First-principles data

gas-phase dissociative electron attachment e⁻ + MoCpBr → MoCp + Br⁻ / ωB97M-V//ωB97X-D3(BJ) (remark: not checked against measurements) / thermochemical threshold at 0 K: 1.38 eV
gas-phase electron-impact dissociative ionization SF₅Cl + e⁻ → Cl⁺ + SF₅ + 2e⁻ / B2GP-PLYP-D3(BJ)//ωB97X-D3(BJ) (remark: not checked against measurements) / thermochemical threshold at 0 K: 15.23 eV
the gas-phase dissociative electron attachment e⁻ + BBr2I → BBrI + Br⁻ / B2GP-PLYP-D3(BJ)//ωB97X-D3(BJ) (remark: not checked against measurements) / thermochemical threshold at 0 K: 0.93 eV
gas-phase reaction e + TeH(SiH₃) → SiH₃⁺ + TeH + 2e / B2GP-PLYP-D3(BJ)//ωB97X-D3(BJ) (remark: not checked against measurements) / thermochemical threshold at 0 K: 10.64 eV
dissociative ionization of gaseous GeCl₃(O₂CH) by electron impact to give GeCl₃, rearranged O₂CH⁺ and 2 outgoing electrons / r2SCAN-D4//ωB97X-D3(BJ) (remark: not checked against measurements) / thermochemical threshold at 0 K: 11.21 eV
gas-phase dissociative ionization e⁻ + ReO2(NMe2) → ReO(NMe2)⁺ + O + 2 e⁻ / r2SCAN-D4//ωB97X-D3(BJ) (remark: not checked against measurements) / thermochemical threshold at 0 K: 14.65 eV
the gas-phase ion-pair formation e⁻ + BBr2I → BBr2⁺ + I⁻ + e⁻ / CCSD(T)//ωB97X-D3(BJ) (remark: not checked against measurements) / thermochemical threshold at 0 K: 7.51 eV
gas-phase dissociative ionization e⁻ + SnMe2(NH2)2 → SnMe(NH2)2⁺ + CH3 + 2 e⁻ / CCSD(T)//ωB97X-D3(BJ) (remark: not checked against measurements) / thermochemical threshold at 0 K: 9.19 eV
GaH₂⁺ + PH₃ + 2e⁻ channel in electron ionization of gas-phase GaH₂(PH₃) / PBE0-D3(BJ)//ωB97X-D3(BJ) (remark: not checked against measurements) / thermochemical threshold at 0 K: 7.60 eV
gas-phase ion-pair formation e⁻ + Hf(OMe) → Hf⁺ + OCH3⁻ + e⁻ / CCSD(T)//ωB97X-D3(BJ) (remark: not checked against measurements; an atom's spin-orbit lowering may be too small) / thermochemical threshold at 0 K: 10.22 eV
the gas-phase dissociative ionization e⁻ + AlCl2(NH3) → AlCl(NH3) + Cl⁺ + 2 e⁻ / CCSD(T)//ωB97X-D3(BJ) (remark: not checked against measurements) / thermochemical threshold at 0 K: 16.60 eV
the gas-phase ion-pair formation e⁻ + VCl3(NHMe) → VCl2(NHMe)⁺ + Cl⁻ + e⁻ / ωB97M-V//ωB97X-D3(BJ) (remark: not checked against measurements; the double hybrid and the other functionals disagree) / thermochemical threshold at 0 K: 8.01 eV